Computed values

When *SiCl2F2 → *SiClF2 + *Cl on the Si/Ti-terminated Ti5Si3(0001) facet is calculated with harmonic transition-state theory on RPBE//rev-vdW-DF2 (remark: the program warned about an electronic state; the barrier may be too low, as DFT didn't follow the whole path; it probably has a faster way to split), the log10 of the forward rate constant in s⁻¹ (200 °C) is 11.4, the log10 of the forward rate constant in s⁻¹ (300 °C) is 11.7, the log10 of the forward rate constant in s⁻¹ (400 °C) is 11.9, the log10 of the backward rate constant in s⁻¹ (300 °C, per site at unit coverages) is -3.3 and the log10 of the reaction probability per collision from the gas (300 °C) is 0.0. We ran harmonic transition-state theory on optB88-vdW//rev-vdW-DF2 on *AlF2 → *AlF + *F on the Al/Ru-terminated RuAl(110) facet (remark: the same calculation in rev-vdW-DF2 missed its lab check on barriers) and found that its log10 of the forward rate constant in s⁻¹ (200 °C) is 8.2, its log10 of the forward rate constant in s⁻¹ (300 °C) is 9.1, its log10 of the forward rate constant in s⁻¹ (400 °C) is 9.7 and its log10 of the backward rate constant in s⁻¹ (300 °C, per site at unit coverages) is 12.4. When the reaction Ni(CH2CHCH2)(Cp)* → Ni(CH2CCH2)(Cp)* + H* on Ni-terminated δ-Ni2Si(100) (axes b < a < c) precovered with 7.6 H per nm² (1.05 nm² cell) is calculated with harmonic transition-state theory on r2SCAN+rVV10//rev-vdW-DF2 (remark: the same calculation in rev-vdW-DF2 missed its lab check on clean surfaces' barriers; the layer rearranges into a higher form than its reference, and a lower one may exist; an adsorbate's ring lies on the surface, and has nearly left its metal; the surface itself rearranges; only an estimate, as no saddle converged; may be too fast, as any rise to the separated fragments isn't counted), the log10 of the forward rate constant in s⁻¹ (200 °C) is 4.0, the log10 of the forward rate constant in s⁻¹ (300 °C) is 5.6 and the log10 of the forward rate constant in s⁻¹ (400 °C) is 6.8. We ran harmonic transition-state theory on rev-vdW-DF2 on the reaction AlH3(N(CH3)3)* → AlH3* + N(CH3)3* on Al/Ni-terminated NiAl(110) precovered with 2.4 dmap per nm² (1.64 nm² cell, dmap: 1-dimethylamino-2-propoxide) (remark: this method missed its lab check on clean surfaces' barriers; the layer has a lower arrangement that the search missed; the barrier may be far too high, as the path may not begin at the reactant's lowest pose; may be too fast, as any rise to the separated fragments isn't counted) and found that its log10 of the forward rate constant in s⁻¹ (200 °C) is 3.6, its log10 of the forward rate constant in s⁻¹ (300 °C) is 5.2 and its log10 of the forward rate constant in s⁻¹ (400 °C) is 6.3. When the transfer of an hfac ligand from adsorbed IrO(hfac) to the Ir(100) surface to leave adsorbed IrO (hfac: hexafluoroacetylacetonate) is calculated with harmonic transition-state theory on r2SCAN+rVV10//rev-vdW-DF2 (remark: the same calculation in rev-vdW-DF2 missed its lab check on barriers; the saddle is mainly another motion than the bond's breaking), the log10 of the forward rate constant in s⁻¹ (200 °C) is 7.6, the log10 of the forward rate constant in s⁻¹ (300 °C) is 8.5, the log10 of the forward rate constant in s⁻¹ (400 °C) is 9.2 and the log10 of the backward rate constant in s⁻¹ (300 °C, per site at unit coverages) is -1.6. We ran harmonic transition-state theory on rev-vdW-DF2 on the reaction H2O2* → 2 OH* on Rh(111) precovered with 1.9 (MeCp) per nm² (slab cell with a surface area of 1.57 nm²) (remark: this method missed its lab check on clean surfaces' barriers) and found that its log10 of the forward rate constant in s⁻¹ (200 °C) is 12.7, its log10 of the forward rate constant in s⁻¹ (300 °C) is 12.8, its log10 of the forward rate constant in s⁻¹ (400 °C) is 12.8 and its log10 of the backward rate constant in s⁻¹ (300 °C, per site at unit coverages) is -10.8. We ran harmonic transition-state theory on r2SCAN+rVV10//rev-vdW-DF2 on the dissociation of adsorbed SiHC(CH3)(NCH3)2 into adsorbed SiC(CH3)(NCH3)2 and H on Ni/Si-terminated NiSi(010) (b < a < c setting) (remark: the same calculation in rev-vdW-DF2 missed its lab check on barriers; the surface itself rearranges) and found that its log10 of the forward rate constant in s⁻¹ (200 °C) is 8.5, its log10 of the forward rate constant in s⁻¹ (300 °C) is 9.3 and its log10 of the forward rate constant in s⁻¹ (400 °C) is 9.9. When the reaction Ru(CH3NC(CH3)NCH2)(Me-amd)* → Ru(Me-amd)* + CH3NC(CH3)NCH2* on Ru(10-15) (Me-amd: N,N'-dimethylacetamidinate) is calculated with harmonic transition-state theory on RPBE//rev-vdW-DF2, the log10 of the forward rate constant in s⁻¹ (200 °C) is 8.5, the log10 of the forward rate constant in s⁻¹ (300 °C) is 9.2, the log10 of the forward rate constant in s⁻¹ (400 °C) is 9.7 and the log10 of the backward rate constant in s⁻¹ (300 °C, per site at unit coverages) is 2.4. We ran harmonic transition-state theory on r2SCAN+rVV10//rev-vdW-DF2 on the reaction MoOCl3* → MoOCl2* + Cl* on Mo(110) precovered with 10.7 Si per nm² (1.12 nm² cell) (remark: the same calculation in rev-vdW-DF2 missed its lab check on clean surfaces' barriers; the surface itself rearranges; may be too fast, as any rise to the separated fragments isn't counted) and found that its log10 of the forward rate constant in s⁻¹ (200 °C) is 9.4, its log10 of the forward rate constant in s⁻¹ (300 °C) is 10.0 and its log10 of the forward rate constant in s⁻¹ (400 °C) is 10.5. When the dissociation step *Ti(HI)(NH)I3 → *Ti(NH)I3 + *HI on the (100) facet of TiN terminated by both N and Ti is calculated with harmonic transition-state theory on optB88-vdW//rev-vdW-DF2 (remark: the same calculation in rev-vdW-DF2 missed its lab check on barriers), the log10 of the forward rate constant in s⁻¹ (200 °C) is 12.4, the log10 of the forward rate constant in s⁻¹ (300 °C) is 12.5 and the log10 of the forward rate constant in s⁻¹ (400 °C) is 12.6. We ran harmonic transition-state theory on rev-vdW-DF2 on Co(CH2CHCH2)(CO)3* → Co(CH2CHCH)(CO)3* + H* on a CoSi(100) slab (Co/Si-terminated) with a preadsorbed H coverage of 15.4 nm⁻² (slab cell with a surface area of 1.56 nm²) (remark: this method missed its lab check on clean surfaces' barriers; an adsorbed state may be short-lived; may be too fast, as any rise to the separated fragments isn't counted) and found that its log10 of the forward rate constant in s⁻¹ (200 °C) is 6.5, its log10 of the forward rate constant in s⁻¹ (300 °C) is 7.7 and its log10 of the forward rate constant in s⁻¹ (400 °C) is 8.6. We ran harmonic transition-state theory on optB88-vdW//rev-vdW-DF2 on the reaction CH4* → CH3* + H* on Si-terminated tetragonal MoSi2(112) precovered with 6.5 CH3 per nm² (slab cell with a surface area of 1.24 nm²) (remark: the same calculation in rev-vdW-DF2 missed its lab check on clean surfaces' barriers; the surface itself rearranges; the layer has a lower arrangement that the search missed; may include a further rebuilding of the surface) and found that its log10 of the forward rate constant in s⁻¹ (200 °C) is -10.6, its log10 of the forward rate constant in s⁻¹ (300 °C) is -6.9 and its log10 of the forward rate constant in s⁻¹ (400 °C) is -4.3.